First-principles data

r2SCAN gives Mn2PdAu3 (space group Cmmm) a logarithmic derivative of the magnetic moment with respect to volume of 0.31 and a bulk modulus B of 135 GPa.
r2SCAN gives BiPSc$_2$Y$_2$ (space group I4mm) a logarithmic derivative of the magnetic moment with respect to volume of 1.62 and a bulk modulus B of 74.7 GPa.
r2SCAN gives Ba8In2P (space group C2/m) a logarithmic derivative of the magnetic moment with respect to volume of -0.21 and a bulk modulus B of 11.5 GPa.
r²SCAN+U predicts that FeMgO$_6$Sr$_2$ (space group Fm$\bar{3}$m) has a logarithmic derivative of the magnetic moment with respect to volume of 0.24 and a bulk modulus B of 139 GPa.
r2SCAN gives Ir$_2$Ni$_3$Rh$_3$ (space group C2/m) a logarithmic derivative of the magnetic moment with respect to volume of 3.74 and a bulk modulus B of 264 GPa.
r2SCAN predicts that Au$_2$FePd$_3$ (space group Cmmm) has a logarithmic derivative of the magnetic moment with respect to volume of 0.14 and a bulk modulus B of 167 GPa.
r2SCAN gives Ga$_2$Ni$_9$V (space group P4/mmm) a logarithmic derivative of the magnetic moment with respect to volume of 1.87 and a bulk modulus B of 216 GPa.
r2SCAN gives La$_2$Pt$_4$Sn$_3$Ti (space group P$\bar{4}$m2) a logarithmic derivative of the magnetic moment with respect to volume of 2.08 and a bulk modulus B of 119 GPa.
r2SCAN predicts that Ca$_2$Co$_5$Si$_4$ (space group Fmmm) has a logarithmic derivative of the magnetic moment with respect to volume of 2.52 and a bulk modulus B of 116 GPa.
r2SCAN predicts that β-protactinium hydride (space group Pm$\bar{3}$n) has a logarithmic derivative of the magnetic moment with respect to volume of 2.07 and a bulk modulus B of 102 GPa.
r2SCAN gives AlMn$_3$Ta$_2$ (space group P6$_3$/mmc) a logarithmic derivative of the magnetic moment with respect to volume of 2.41 and a bulk modulus B of 138 GPa.
r2SCAN gives AlCoGe (space group P4/nmm) a logarithmic derivative of the magnetic moment with respect to volume of 2.29 and a bulk modulus B of 130 GPa.